Calculated properties

- MgAu6 (space group P4/mmm), Li substituting for Au (8-fold site), 1 in 24: SCAN+rVV10 average DOS within approximately ±0.4 eV of the Fermi level 0.265 states/eV per atom
- rhombohedral CsTcCl6 (space group R-3m), Ba_Cs, site fraction 1/4: r2SCAN meta-GGA (remark: doubtful: the average over energy may be far from the value at the Fermi level itself, and can even change the other way) average DOS within approximately ±0.4 eV of the Fermi level 0.897 states/eV per atom
- Ba11Sr3 (space group C2/m), Ca substituting for Sr (12-fold site), 1 in 6: r2SCAN meta-GGA average DOS within approximately ±0.4 eV of the Fermi level 1.721 states/eV per atom
- AgAu2InSb2 (space group P-4m2): r2SCAN+SOC average DOS within approximately ±0.4 eV of the Fermi level 0.336 states/eV per atom
- Y5GaSe4 (space group I4/m): GGA-PBEsol average DOS within approximately ±0.4 eV of the Fermi level 0.352 states/eV per atom
- tetragonal IrRh2Al3 (space group P4/mmm): HSE03 average DOS within approximately ±0.4 eV of the Fermi level 0.228 states/eV per atom
- tetragonal MgRh2PdB (space group P4/mmm), Mg_Rh (q = 0), 30-site supercell: r2SCAN+SOC average DOS within approximately ±0.4 eV of the Fermi level 0.564 states/eV per atom
- rhombohedral Mn2Fe5Co (space group R3m): r2SCAN meta-GGA average DOS within approximately ±0.4 eV of the Fermi level 1.523 states/eV per atom
- triclinic Y6Pd3In22Sn2 (space group P1), short dopant–dopant distance: r2SCAN+SOC average DOS within approximately ±0.4 eV of the Fermi level 0.367 states/eV per atom
- ErCrO4 (space group I41/a): r2SCAN meta-GGA average DOS within approximately ±0.4 eV of the Fermi level 0.253 states/eV per atom, spin polarisation of the electronic states near the Fermi level 98.83 %, highest spin magnetic moment among all atomic sites 2.941 μ_B
- trigonal Hf3Zr3AuSb2 (space group P31m), As_Sb, site fraction 1/6: GGA-PBEsol average DOS within approximately ±0.4 eV of the Fermi level 0.634 states/eV per atom
- orthorhombic Sr2Cu3O5 (space group Cmmm): SCAN average DOS within approximately ±0.4 eV of the Fermi level 0.256 states/eV per atom
- IrO2 (space group P42/mnm), Pd substituting for Ir, 1 in 8: rMS-RPBEl average DOS within approximately ±0.4 eV of the Fermi level 0.506 states/eV per atom
- monoclinic Ti4VCrN6 (space group C2/m), Va_Ti (q = 0) (site 2 of 2), 24-site supercell: HSE06 hybrid DFT average DOS within approximately ±0.4 eV of the Fermi level 0.198 states/eV per atom, spin polarisation of the electronic states near the Fermi level -10.65 %, net μ_spin per cell 8.49 μ_B, highest spin magnetic moment among all atomic sites 2.558 μ_B
- H-phase Ti2AlC, Mo_Ti, site fraction 1/16: HSEsol average DOS within approximately ±0.4 eV of the Fermi level 0.290 states/eV per atom
- TiFe4Zn (space group F-43m), Mg substituting for Zn, 1 in 4: r2SCAN meta-GGA (remark: doubtful) average DOS within approximately ±0.4 eV of the Fermi level 0.765 states/eV per atom, spin polarisation of the electronic states near the Fermi level -45.06 %, net μ_spin per cell 30.22 μ_B, highest spin magnetic moment among all atomic sites 2.465 μ_B
- Ti2TaMn (space group P4/mmm), Mo substituting for Ti, 1 in 16: HSE03 average DOS within approximately ±0.4 eV of the Fermi level 0.656 states/eV per atom
- tetragonal NbCuAl (space group I4mm), Va_Nb (q = 0), 27-site supercell: HSE06 hybrid DFT average DOS within approximately ±0.4 eV of the Fermi level 0.313 states/eV per atom
- bcc V: HSE06 hybrid DFT average DOS within approximately ±0.4 eV of the Fermi level 1.301 states/eV per atom
- tetragonal Ti4CuNi (space group P4/mmm): DFT-LDA average DOS within approximately ±0.4 eV of the Fermi level 0.815 states/eV per atom
- Nb3Rh (space group Pm-3n), W substituting for Nb, 4.17% W: optB88-vdW average DOS within approximately ±0.4 eV of the Fermi level 0.965 states/eV per atom
- Ti3Cu2Ga (space group P4/mmm): HISS average DOS within approximately ±0.4 eV of the Fermi level 0.719 states/eV per atom
- hexagonal Ba3In3Ga2 (space group P6_3/mmc), Va_Ba (q = 0) (14-fold site), 32-site supercell: HSE06 hybrid DFT average DOS within approximately ±0.4 eV of the Fermi level 0.439 states/eV per atom
- tetragonal Ca2Cu3NiAs4 (space group P-4m2), Au_Cu (4-fold site), site fraction 1/12: HSE06 hybrid DFT average DOS within approximately ±0.4 eV of the Fermi level 0.314 states/eV per atom